Computed values

MgSnO$_2$ in P4mm by LDA => effective mass of electrons 0.51 m_0
hexagonal boron nitride, applied [11$\bar{2}$0]–[1$\bar{1}$00] shear of +0.75% by non-SCC DFTB+LJ (tight binding) => effective mass of electrons 0.57 m_0
hafnium oxide in P4$_2$/nmc by PBE (remark: doubtful: the result may have an error that comes from the set-up or the analysis) => effective mass of electrons 0.87 m_0
Ca$_5$CdO$_6$ in Cm, under uniaxial strain of +0.75% in the [100] direction by PBEsol => effective mass of electrons 0.42 m_0
PbSrPt$_2$O$_6$ in P$\bar{6}$m2 by r2SCAN (remark: doubtful) => effective mass of electrons 0.75 m_0
V2MoO8, sheet, -0.5% uniaxial strain along a shortest lattice vector by r2SCAN => effective mass of electrons 1.01 m_0
Y$_2$TaNbO$_8$ in C2, -0.75% (100) biaxial strain by LDA (remark: doubtful) => effective mass of electrons 1.92 m_0
YIn$_2$AlO$_6$ in R3, under uniaxial strain of -0.8% in the [0001] direction by SCAN => effective mass of electrons 0.33 m_0
SnGeSTe in R3m by SCAN => effective mass of electrons 0.23 m_0
YScAl2O6 in P-3m1 by PBEsol => effective mass of electrons 0.42 m_0
Na3AlCSe in Ima2, (001) plane strained biaxially by +2% by LDA => effective mass of electrons 0.16 m_0
TaSbO5 in Pm by PBE+U => effective mass of electrons 0.47 m_0
InGa$_4$AlN$_6$ in P3m1, under uniaxial strain of -3% in the [0001] direction by MS2 => effective mass of electrons 0.17 m_0
LiZn$_2$InTe$_4$ in I$\bar{4}$2m, at a pressure of 0.5 GPa by LDA => effective mass of electrons 0.12 m_0
Ba$_3$HfSn$_2$O$_9$ in P4/mmm by LAK => effective mass of electrons 0.29 m_0
ScBN$_2$ in P3m1, in the AlBN$_2$ lattice by rev-vdW-DF2 => effective mass of electrons 0.89 m_0
Mg$_4$ZrSnO$_8$ in P2/m by PBEsol => effective mass of electrons 0.41 m_0
Ga$_2$YN$_3$ in Immm by PBE => effective mass of electrons 0.11 m_0
double perovskite MgLa$_2$TiO$_6$, under uniaxial strain of -1.6% in the [100] direction by PBEsol => effective mass of electrons 2.01 m_0
Cd4BeZnSe2Te4 in P3m1 by GLLB-SC => effective mass of electrons 0.11 m_0
CsSbP$_2$O$_8$ in P$\bar{3}$, under uniaxial strain of -0.8% in the [0001] direction by PBEsol => effective mass of electrons 1.04 m_0
LaPb$_2$TaO$_6$ in C2/m, +3% (001) biaxial strain by PBE => effective mass of electrons 0.35 m_0
ordered PbSe$_{0.125}$Te$_{0.875}$ in C2/m by r2SCAN (remark: doubtful) => effective mass of electrons 0.16 m_0
Hg$_{11}$Ga$_4$P$_4$Cl$_{16}$ in C2/m, under uniaxial strain of +1% in the [001] direction by LDA => effective mass of electrons 0.46 m_0